Computed values

We ran SCAN0 on Ga6AlInAs6Sb2 (Pm) and found that its E_onset (α = 10 μm⁻¹) is 2.906 eV, its reflectance R at λ = 589 nm is 30.57 %, its n(589 nm) is 3.467, its k at 589 nm is 0.140, its n(193 nm) is 1.735 and its k at 193 nm is 2.841.
When MgPt6Al (P4/mmm) is calculated with GGA-PBEsol, the density of states within about 0.4 eV of the Fermi energy is 0.660 states/eV per atom.
When NiAlNO (P4/nmm) is calculated with r²SCAN, the density of states within about 0.2 eV of the Fermi energy is 0.366 states/eV per atom.
When N substituting for S (site 2 of 3) in a sheet of HfPt2S3Se3 (1/9 substitution) is calculated with r2SCAN+rVV10 (remark: doubtful), the electron affinity (EA) is 5.40 eV.
When Ti3FeN (Cmcm) is calculated with GGA-PBEsol, the lowest optical phonon frequency at Γ (imaginary shown as negative) is 146.7 cm⁻¹.
We ran GGA-PBEsol on NiTaO4 (I41md) and found that its net magnetic moment μ is 0.17 μB per atom.
We ran HSE on the (010) In3Ga2As3Sb2 surface (Imm2) (6.5 Å thick film) and found that its electron affinity (EA) is 4.44 eV.
We ran PET-OMat-S (machine-learned potential) on PdNi2Au3Sn6 (P-3m1) (remark: without LO-TO splitting) and found that its top zone-centre optical mode is 221 cm⁻¹.
When Zr substituting for Ti in Ti2NbSi2 (P4/mbm) (1/12 substitution) is calculated with r²SCAN, the substitution energy E_sub is 0.01 eV.
We ran HSE on Sr2Pt2Sn (C2/c) and found that its density of states within about 0.2 eV of the Fermi energy is 0.420 states/eV per atom.
We ran WC on Ir substituting for Si in Si2CN4 (Aea2) (1/8 substitution) and found that its net magnetic moment of the simulation cell (spin only) is 1 μB and its maximum local spin moment is 0.460 μB.
We ran r²SCAN on the (110) La4PdAg3 surface (P4/mmm) (5.3 Å thick film) and found that its density of states within about 0.2 eV of the Fermi energy is 1.274 states/eV per atom.